Simulation summary

crystal & space group & case & method & remark & result \\
\hline
SiCl₃OCH(CH₂N(CH₃)₂)(CH₃)(ads) on Ni₂Si(100) with Ni surface termination (δ phase, axis convention b < a < c) & - & - & rev-vdW-DF2 & - & maximum Si–Cl bond distance in the adsorbate 2.09 Å \\
freestanding (100)-oriented ZrO₂ thin film 7 cation layers thick, cut from the ferroelectric orthorhombic Pca2_1 phase & - & bare slab, polar direction along c & HSE06 on r²SCAN+rVV10 geometries & not checked against measurements & specific surface energy (mean of both faces) 1.38 J/m^2; relative energy ΔE referenced to monoclinic P21/c bulk 378.5 meV per cation; energy of the uncleaved crystal above the bulk monoclinic phase (space group P21/c) 62.7 meV per cation; absolute vacuum-level difference between the two surfaces 0.01 eV \\
hexagonal InN & P6₃mc & Frank-Shockley partial with b = 1/6⟨20-23⟩, (0001) stacking fault bounded by 1/6⟨2-203⟩ partials running along ⟨11-20⟩, minimum-energy core found, arrayed dipoles with a core-to-core spacing of 15 Å & HSE06 on r²SCAN geometries & not checked against measurements; the cell has little or no gap, so it may not be converged & total energy per unit length of dislocation line, E_core + E_el + E_SF, In/N core average 1.403 eV/Å \\
an isolated pair of neutral Be and La atoms & - & lowest electronic state found, relative to the separate atoms & scalar-relativistic MP2 & not checked against measurements; less sure, as one determinant describes the pair poorly & interaction energy ΔE_int at 0.5 Å 509.5 eV; interaction energy ΔE_int at 1.8 Å 2.832 eV \\
RhCl(CO)₂* → RhCl(CO)* + CO* on Rh(111) precovered with 9.9 Si atoms/nm² & - & slab area 1.01 × 10⁻¹⁴ cm² per cell & harmonic transition-state theory on RPBE//rev-vdW-DF2 & a pose with a barely broken bond is lower; an adsorbed state may be short-lived; it may split as it lands; may be too fast, as any rise to the separated fragments isn't counted & log10 of the forward rate coefficient in s⁻¹ at 200 °C 13.0; log10 of the forward rate coefficient in s⁻¹ at 300 °C 13.1; log10 of the forward rate coefficient in s⁻¹ at 400 °C 13.1 \\
single Li interstitial in amorphous SiOₓ, x = 1.75 & - & for q = +1, averaged over cells with only the lowest-energy site of each counted & DFT (r2SCAN) & this method missed its lab check; the glass is a bond-switching model & d_min(Li–X), X = any neighbouring atom 1.96 Å \\
one W atom on a free-standing octahedral (1T) TiS₂ monolayer missing one S atom from its upper face & - & relaxed adsorption configuration, approached from below & r²SCAN+rVV10 & this method missed its lab check & height relative to the layer mid-plane (negative below) -1.76 Å \\
a-HfO₂ slab with 6.7 surface OH per nm² & - & reaction O-H* + Hf(MeCp)2Me2 → O-Hf(MeCp)2Me* + CH4 (Hf(MeCp)2Me2 = dimethylbis(methylcyclopentadienyl)hafnium) at a full inhibitor layer of butanethiol (bound by BuSH + OH* → C4H9S* + H2O; 3.3 per nm²), less one molecule per cell,, 1.19 nm² of surface per supercell & rev-vdW-DF2//r²SCAN+rVV10 & not checked against measurements; one patch of a glass that a learned potential made & E_TS relative to the separated reactants -0.33 eV; E_a from the adsorbed state 0.50 eV; shift of the transition-state energy by the inhibitor, inhibited less uninhibited surface, each at its best site -0.04 eV; reaction energy before product desorption, relative to the separated reactants -2.42 eV; reaction energy from the separated reactants to the separated products -2.42 eV \\
elementary step CHNH* + * → CNH* + H* on Co(0001) & - & - & rev-vdW-DF2 & this method missed its lab check & forward barrier E_a,fwd, referenced to the adsorbed reactant 0.80 eV \\
dissociative (e,2e) reaction of gas-phase RhOBr leading to neutral RhO and the Br⁺ ion & - & - & CCSD(T)//ωB97X-D3(BJ) & not checked against measurements; some of this molecule's thresholds have a large triples correction & thermochemical threshold at 0 K 14.50 eV \\
N + Hf system (two neutral atoms in free space) & - & lowest-energy spin-unrestricted solution found & scalar-relativistic r²SCAN & - & N↑ − N↓ at 0.5 Å separation 3; N↑ − N↓ at 0.6 Å separation 3; N↑ − N↓ at 0.7 Å separation 3; N↑ − N↓ at 0.8 Å separation 3; N↑ − N↓ at 1 Å separation 1; N↑ − N↓ at 1.1 Å separation 1 \\
the gas-phase dissociation Ru(acac)2(CO)2⁺ → Ru(acac)(CO)2 + acac⁺ (rearranged) & - & acac: acetylacetonato & ωB97M-V//ωB97X-D3(BJ) & not checked against measurements & reaction energy for dissociation at 0 K 4.09 eV \\
gas-phase dissociative ionization e⁻ + SiH3Me → SiH2Me + H⁺ + 2 e⁻ & - & - & PBE0-D3(BJ)//ωB97X-D3(BJ) & not checked against measurements & thermochemical threshold at 0 K 17.37 eV \\
Si(100)-(2×1), with one H on each dimer atom & - & reaction Si-H* + PH2(tBu) → Si-PH(tBu)* + H2 (PH2(tBu) = (tert-butyl)phosphine), 1.18 nm² cell, gas at 10 Pa & transition-state theory on r²SCAN+rVV10 & this method missed its lab check on sticking probabilities; with estimated vibrations & common logarithm of the net per-site reaction rate in s⁻¹ at 150 °C, competition from other reactions ignored -18.3; common logarithm of the net per-site reaction rate in s⁻¹ at 250 °C, competition from other reactions ignored -14.8; common logarithm of the net per-site reaction rate in s⁻¹ at 350 °C, competition from other reactions ignored -12.4; common logarithm of the net per-site reaction rate in s⁻¹ at 450 °C, competition from other reactions ignored -10.6 \\
Ta₃N₅ with an amorphous structure & - & reaction Ta-N + HF → Ta-F + H-N of one molecule with one Ta-N bond, one scissile bond of 1.96 Å selected for a low-lying transition state, with 5 N around the target Ta and 3 Ta around the leaving N, whose other bonds are at 98° and 151° to it & PBE0-D3(BJ) on r²SCAN+rVV10 geometries & a learned potential made the glass & computed band gap at Γ of the host cell before the molecule is added 3.05 eV \\
cubic AlRu & Pm-3m & (4 3 -1) surface plane, miscut from (110), without reconstruction & DFT (PBEsol) & not checked against measurements & specific surface energy 2.75 J/m^2 \\
gas-phase dissociation GaMe2(SMe) → GaMe2 + SMe & - & - & CCSD(T)//ωB97X-D3(BJ) & not checked against measurements & bond cleavage energy at 0 K 3.65 eV \\
SiBCN (amorphous, 8 at% H, model formula Si₂₈B₂₄N₅₄C₈H₁₀) & - & one N2 molecule & transition-state theory on rev-vdW-DF2 on r²SCAN+rVV10 geometries & not checked against measurements; the glass is a bond-switching model; for the intact gas, which may also react with the glass; uncertain by an order of magnitude or more; a real film may be far more permeable; in some cells what the saddle joins is unconfirmed, or the top is approximate, as no saddle converged, or counted from a lower form of the glass & log₁₀[P/(mol m⁻¹ s⁻¹ Pa⁻¹)] for the dilute gas at 25 °C, 5-cell median -39.9; log₁₀[P/(mol m⁻¹ s⁻¹ Pa⁻¹)] for the dilute gas at 200 °C, 5-cell median -30.8; log₁₀[P/(mol m⁻¹ s⁻¹ Pa⁻¹)] for the dilute gas at 400 °C, 5-cell median -26.2 \\
gas-phase dissociative ionization e⁻ + IrCp(CO)(PF3) → Ir(CO)(PF3) + Cp⁺ + 2 e⁻ & - & - & ωB97M-V//ωB97X-D3(BJ) & not checked against measurements & thermochemical threshold at 0 K 12.56 eV \\
glassy InGaZnO₄ & - & O atom (bonded to 1 In, 1 Ga and 1 Zn; 3.21 Å from the defect) at interstitial H (charge +1; as a hydroxyl; nearest metals Zn at 2.4 Å, In at 2.7 Å, In at 2.9 Å, Zn at 2.9 Å and In at 2.9 Å) & HSE06 on r²SCAN geometries & such values missed their lab check; a learned potential made the glass; includes a lasting rearrangement of the glass & ¹⁷O C_Q 4.95 MHz \\
the gas-phase ligand exchange MoOCl4 + Zn(C2H5)2 → MoO(C2H5)Cl3 + Zn(C2H5)Cl & - & - & transition-state theory with Eckart tunneling on PW6B95-D3(BJ)//ωB97X-D3(BJ) (ωB97X-V for some structures) & not checked against measurements; overstated, as the saddle lies below the reactants & base-10 logarithm of the limiting high-pressure rate constant k_∞ in cm³ molecule⁻¹ s⁻¹ at 100 °C -11.7; base-10 logarithm of the limiting high-pressure rate constant k_∞ in cm³ molecule⁻¹ s⁻¹ at 200 °C -12.5; base-10 logarithm of the limiting high-pressure rate constant k_∞ in cm³ molecule⁻¹ s⁻¹ at 300 °C -12.9; base-10 logarithm of the limiting high-pressure rate constant k_∞ in cm³ molecule⁻¹ s⁻¹ at 400 °C -13.2 \\
antipolar orthorhombic (Pbca) HfO2 with Y on 3.12% of the cation sites, Gd on 3.12% of the cation sites and compensating vacancies on 1.56% of the O sites & - & stress-free, one quasi-random Hf30YGdO63 cell & DFT (r2SCAN) & not checked against measurements & shortest edge length of the pseudo-cubic unit cell 5.024 Å; middle pseudocubic lattice parameter 5.093 Å; long-axis lattice parameter of the pseudocubic cell 5.246 Å \\
Mg + Cs system (two neutral atoms in free space) & - & lowest state found, E(AB) − E(A) − E(B) & scalar-relativistic PBE0 & not checked against measurements & interaction energy ΔE_int at 0.5 Å 1241.0 eV; interaction energy ΔE_int at 0.6 Å 740.6 eV; interaction energy ΔE_int at 0.7 Å 457.3 eV; interaction energy ΔE_int at 0.8 Å 285.5 eV; interaction energy ΔE_int at 0.9 Å 184.8 eV; interaction energy ΔE_int at 1 Å 125.2 eV \\
gas-phase ion-pair formation e⁻ + CuCl(py) → CuCl⁻ + pyridine⁺ + e⁻ & - & py: pyridine & PBE0-D3(BJ)//ωB97X-D3(BJ) & not checked against measurements & thermochemical threshold at 0 K 9.48 eV \\
gaseous GeCl2(OMe2) & - & name: dichloro(dimethyl ether)germanium & binary-encounter-Bethe (BEB) theory on Hartree-Fock orbitals with an ωB97M-V threshold & not checked against measurements & σ_ion (total, electron impact, 10 eV) 0.124 Å²; σ_ion (total, electron impact, 12 eV) 0.612 Å²; σ_ion (total, electron impact, 15 eV) 2.46 Å²; σ_ion (total, electron impact, 20 eV) 6.08 Å²; σ_ion (total, electron impact, 30 eV) 11.4 Å²; σ_ion (total, electron impact, 50 eV) 15.7 Å² \\
elementary step Mo(cyclo[CCHCHCHCHCH])(ads) → Mo(ads) + cyclo[CCHCHCHCHCH](ads) on the Mo(321) surface & - & - & RPBE//rev-vdW-DF2 & the barrier may be far too high, as the path may not begin at the reactant's lowest pose & forward barrier E_a,fwd, referenced to the adsorbed reactant 1.55 eV \\
gas-phase dissociative ionization e⁻ + GeMe3(OtBu) → GeMe3 + OtBu⁺ (rearranged) + 2 e⁻ & - & - & r²SCAN-D4//ωB97X-D3(BJ) & not checked against measurements & thermochemical threshold at 0 K 9.70 eV \\
fluorinated bixbyite In₂O₃(111) with 3.4 F/nm² & - & reaction InBr3* → In vacancy + InBr3(g) at a top In atom (originally bonded to 3 O and 3 F), periodic surface cell, 1.78 nm² in area & ωB97M-V//r²SCAN+rVV10 & not checked against measurements; a state may be metastable & E_des(etch product) 5.66 eV \\
hexagonal SiC & P6₃mc & phosphorus substituting for silicon at a (0001) quadruple Shockley-type stacking fault, (4,4) in Zhdanov notation,, 4H structure, Zhdanov symbol written toward the silicon face, +1 charge state, energy zero at its cubic site in the bulk on the lower-energy side of the polar stacking fault & r²SCAN (VASP) & not checked against measurements; uncertain by about 0.01 eV from the potential step across the fault & relative defect energy ΔE at a hexagonal (h) site 0.9 Å from the fault mid-plane towards the anion-polar face 0.172 eV; relative energy of the site with local cubic stacking 1.6 Å from the fault midplane on the cation-face side 0.123 eV; relative energy of the site in a cubic-stacked layer 3.5 Å from the fault centre towards the anion-terminated face 0.099 eV; relative energy of the site with local cubic stacking 4.1 Å from the fault midplane on the cation-face side 0.161 eV; relative energy of the site with local hexagonal stacking 14.2 Å from the fault midplane on the cation-face side 0.298 eV \\
H interstitial in a stack of monoclinic HfO₂(001) between two TaN(001) electrodes & - & 7.5×10¹³ defects/cm² in monoclinic HfO₂, 8.6 Å from the electrode's outermost atomic layer at interface 1 & hybrid DFT (HSE06) & one site in one model; only one void was searched; not checked against measurements & defect formation energy for electrons exchanged with the electrode Fermi level, with respect to H₂ molecules 0.19 eV \\
aqueous half-reaction [Co(NH3)4(H2O)2]³⁺ + e⁻ ⇌ [Co(NH3)4(H2O)2]²⁺ & - & - & r²SCAN-D4/SMD//B3LYP-D4 with 12 explicit outer waters & the method's mean absolute error on like measurements is 0.30 V & standard reduction potential E° versus the standard hydrogen electrode 0.10 V \\
Al(acac)3 adsorbed on α-cristobalite SiO2(101) with 4.9 single silanols per nm² & - & 0.61 intact molecules per nm² & r²SCAN+rVV10 & - & smallest H-acceptor separation among surface-donated O-H···O hydrogen bonds 1.75 Å; largest Δd(Al-O) on adsorption 0.027 Å; largest Δd(C-O) on adsorption 0.020 Å; largest change in C-C bond length on adsorption -0.010 Å \\